Simulation summary

Task: estimate the PBEsol result for PbHgSnS3 (P3m1, No. 156).
Answer: ΔEf -0.35 eV/atom